{"compound": "the gas-phase protolysis Ni(acac)2 + HI → Ni(acac)I + Hacac", "system": "Hacac: acetylacetone (enol), acac: acetylacetonate", "method": "ωB97X-D3(BJ) (ωB97X-V for some structures)", "remark": "a ground state's spin is unsure", "transition-state entropy relative to the separated reactants at 298 K and 1 bar for the triplet pathway [J/(mol K)]": -137.8, "ΔZPE‡ relative to separated reactants (triplet path) [kJ/mol]": -0.9}
{"compound": "the gas-phase abstraction Co(EtCp)2 + H → Co(cyclo[C(CHCH3)CHCHCHCH])(EtCp) + H2", "method": "ωB97X-D3(BJ)", "transition-state entropy relative to the separated reactants at 298 K and 1 bar for the triplet pathway [J/(mol K)]": -92.2, "ΔZPE‡ relative to separated reactants (triplet path) [kJ/mol]": -7.2}
{"compound": "protolytic ligand substitution of NbBr₅(g) with CH₃CH(CH₃)OH(g) that produces Nb(CH₃CH(CH₃)O)Br₄(g) and releases HBr(g)", "method": "ωB97X-D3(BJ)", "entropy of activation at 298 K and 1 bar (singlet pathway, from separated reactants) [J/(mol K)]": -182.8, "zero-point energy correction to the activation enthalpy from separated reactants (singlet pathway) [kJ/mol]": -11.0}
{"compound": "gas-phase abstraction WH2Cp2 + F → WHCp2 + HF", "method": "ωB97X-D3(BJ)", "activation entropy ΔS‡ at 298 K and 1 bar for the doublet pathway from isolated reactants [J/(mol K)]": -114.1, "vibrational zero-point component of Δ‡H on the doublet PES referenced to the separated reactants [kJ/mol]": -0.8}
{"compound": "gas-phase abstraction Ru(CH3)Cp(CO)2 + NH2 → Ru(CH2)Cp(CO)2 + NH3", "method": "ωB97X-D3(BJ)", "activation entropy ΔS‡ at 298 K and 1 bar for the doublet pathway from isolated reactants [J/(mol K)]": -138.2, "vibrational zero-point component of Δ‡H on the doublet PES referenced to the separated reactants [kJ/mol]": -1.9}
{"compound": "homogeneous gas reaction SiCl(CH₃)₃ + OH → SiCl(CH₂)(CH₃)₂ + H₂O (abstraction route)", "method": "ωB97X-D3(BJ)", "activation entropy ΔS‡ at 298 K and 1 bar for the doublet pathway from isolated reactants [J/(mol K)]": -125.6, "vibrational zero-point component of Δ‡H on the doublet PES referenced to the separated reactants [kJ/mol]": -5.9}
{"compound": "gas-phase abstraction reaction Al(CH₃CH(CH₃)O)(CH₃)₂ + F → Al(CH₃C(CH₃)O)(CH₃)₂ + HF", "method": "ωB97X-D3(BJ)", "activation entropy ΔS‡ at 298 K and 1 bar for the doublet pathway from isolated reactants [J/(mol K)]": -147.4, "vibrational zero-point component of Δ‡H on the doublet PES referenced to the separated reactants [kJ/mol]": -9.3}
{"compound": "gas-phase conversion of HfI₄ to HfBrI₃ via protonolysis by HBr with release of HI", "method": "ωB97X-D3(BJ)", "entropy of activation at 298 K and 1 bar (singlet pathway, from separated reactants) [J/(mol K)]": -123.1, "zero-point energy correction to the activation enthalpy from separated reactants (singlet pathway) [kJ/mol]": -5.1}
{"compound": "gas-phase conversion of Ta(CH₃O)₂Cl₃ to Ta(CH₃O)₃Cl₂ via protonolysis by CH₃OH with release of HCl", "method": "ωB97X-D3(BJ)", "entropy of activation at 298 K and 1 bar (singlet pathway, from separated reactants) [J/(mol K)]": -160.5, "zero-point energy correction to the activation enthalpy from separated reactants (singlet pathway) [kJ/mol]": -7.8}
{"compound": "exchange reaction MoHCl₄(g) + SiH₄(g) → MoH₂Cl₃(g) + SiH₃Cl(g)", "method": "ωB97X-D3(BJ) (ωB97X-V for some structures)", "activation entropy ΔS‡ at 298 K and 1 bar for the doublet pathway from isolated reactants [J/(mol K)]": -158.4, "vibrational zero-point component of Δ‡H on the doublet PES referenced to the separated reactants [kJ/mol]": 7.4}
{"compound": "gas-phase reaction MoH2Cp2 + Si(NH2)4 → MoH(NHSi(NH2)3)Cp2 + H2", "system": "second reactant: a molecular model of an amino group; surface modeled: silicon nitride", "method": "ωB97X-D3(BJ)", "entropy of activation at 298 K and 1 bar (singlet pathway, from separated reactants) [J/(mol K)]": -170.0, "zero-point energy correction to the activation enthalpy from separated reactants (singlet pathway) [kJ/mol]": -5.9}
{"compound": "gas-phase reaction Ru(cyclo[CHCHCHCHN])(EtCp) + C6H5OH → Ru(OC6H5)(cyclo[CHCHCHCHN]) + EtCpH", "system": "second reactant: a molecular model of a phenolic hydroxyl; surface modeled: an oxidised carbon mask, or a resist; EtCpH: 1-ethylcyclopentadiene", "method": "ωB97X-D3(BJ)", "entropy of activation at 298 K and 1 bar (singlet pathway, from separated reactants) [J/(mol K)]": -186.6, "zero-point energy correction to the activation enthalpy from separated reactants (singlet pathway) [kJ/mol]": -12.8}
{"compound": "the gas-phase insertion WH2Cp2 + SiHCl → WH(SiH2Cl)Cp2", "method": "ωB97X-D3(BJ)", "entropy of activation at 298 K and 1 bar (singlet pathway, from separated reactants) [J/(mol K)]": -169.6, "zero-point energy correction to the activation enthalpy from separated reactants (singlet pathway) [kJ/mol]": 5.7}
{"compound": "gas-phase protolysis Ta((CH3)3CN)(N(CH3)2)3 + H2O2 → Ta((CH3)3CN)(N(CH3)2)2(OOH) + HN(CH3)2", "method": "ωB97X-D3(BJ)", "entropy of activation at 298 K and 1 bar (singlet pathway, from separated reactants) [J/(mol K)]": -184.4, "zero-point energy correction to the activation enthalpy from separated reactants (singlet pathway) [kJ/mol]": 1.0}
{"compound": "exchange reaction Ni(CH₂CHCH₂)₂(g) + SiCl(CH₃)₃(g) → Ni(CH₂CHCH₂)Cl(g) + Si(CH₂CHCH₂)(CH₃)₃(g)", "method": "ωB97X-D3(BJ)", "entropy of activation at 298 K and 1 bar (singlet pathway, from separated reactants) [J/(mol K)]": -172.0, "zero-point energy correction to the activation enthalpy from separated reactants (singlet pathway) [kJ/mol]": 4.2}
{"compound": "gas-phase protolysis ScCp3 + CH3OH → Sc(CH3O)Cp2 + CpH", "method": "ωB97X-D3(BJ)", "entropy of activation at 298 K and 1 bar (singlet pathway, from separated reactants) [J/(mol K)]": -161.8, "zero-point energy correction to the activation enthalpy from separated reactants (singlet pathway) [kJ/mol]": -9.3}
{"compound": "gas-phase protolysis Ru(acac)3 + HCl → Ru(acac)2Cl + Hacac", "system": "Hacac: acetylacetone (enol), acac: acetylacetonate", "method": "ωB97X-D3(BJ)", "activation entropy ΔS‡ at 298 K and 1 bar for the doublet pathway from isolated reactants [J/(mol K)]": -153.5, "vibrational zero-point component of Δ‡H on the doublet PES referenced to the separated reactants [kJ/mol]": 11.5}
{"compound": "homogeneous gas reaction of RuH₂(PF₃)₃ with N₂O yielding RuH₂(O)(PF₃)₃ and N₂ by transfer of an oxygen atom", "method": "ωB97X-D3(BJ)", "entropy of activation at 298 K and 1 bar (singlet pathway, from separated reactants) [J/(mol K)]": -131.7, "zero-point energy correction to the activation enthalpy from separated reactants (singlet pathway) [kJ/mol]": -8.8}
{"compound": "gas-phase conversion of TaBr₅ to Ta(PH₂)Br₄ via protonolysis by PH₃ with release of HBr", "method": "ωB97X-D3(BJ)", "entropy of activation at 298 K and 1 bar (singlet pathway, from separated reactants) [J/(mol K)]": -150.7, "zero-point energy correction to the activation enthalpy from separated reactants (singlet pathway) [kJ/mol]": -1.1}
{"compound": "exchange reaction GeCl₄(g) + GeH₄(g) → GeHCl₃(g) + GeH₃Cl(g)", "method": "ωB97X-D3(BJ)", "entropy of activation at 298 K and 1 bar (singlet pathway, from separated reactants) [J/(mol K)]": -126.2, "zero-point energy correction to the activation enthalpy from separated reactants (singlet pathway) [kJ/mol]": 4.4}
{"compound": "the gas-phase ligand exchange Ti(CH3)2Cp2 + SiH2Cl2 → Ti(CH3)Cp2Cl + SiH2ClCH3", "method": "ωB97X-D3(BJ)", "entropy of activation at 298 K and 1 bar (singlet pathway, from separated reactants) [J/(mol K)]": -180.1, "zero-point energy correction to the activation enthalpy from separated reactants (singlet pathway) [kJ/mol]": 8.1}
{"compound": "exchange reaction SiF₄(g) + SiH₂I₂(g) → SiF₃I(g) + SiH₂FI(g)", "method": "ωB97X-D3(BJ)", "entropy of activation at 298 K and 1 bar (singlet pathway, from separated reactants) [J/(mol K)]": -155.4, "zero-point energy correction to the activation enthalpy from separated reactants (singlet pathway) [kJ/mol]": 1.0}
{"compound": "gas-phase reaction MoO2(acac)2 + cyclo[NHSiH2NHSiH2] → MoO2(cyclo[NSiH2NHSiH2])(acac) + Hacac", "system": "second reactant: a molecular model of a silazane ring of two Si; surface modeled: silicon nitride; Hacac: acetylacetone (enol), acac: acetylacetonate", "method": "ωB97X-D3(BJ) (ωB97X-V for some structures)", "remark": "a structure keeps a stray imaginary mode", "entropy of activation at 298 K and 1 bar (singlet pathway, from separated reactants) [J/(mol K)]": -185.7, "zero-point energy correction to the activation enthalpy from separated reactants (singlet pathway) [kJ/mol]": -7.8}
{"compound": "gas-phase reaction Ru(cyclo[CHCHCHCHN])(EtCp) + Si(NH2)4 → Ru(cyclo[CHCHCHCHN])(NHSi(NH2)3) + EtCpH", "system": "second reactant: a molecular model of an amino group; surface modeled: silicon nitride; EtCpH: 1-ethylcyclopentadiene", "method": "ωB97X-D3(BJ)", "remark": "another of the model's groups binds in the highest saddle, which may lie too low", "entropy of activation at 298 K and 1 bar (singlet pathway, from separated reactants) [J/(mol K)]": -188.9, "zero-point energy correction to the activation enthalpy from separated reactants (singlet pathway) [kJ/mol]": -8.8}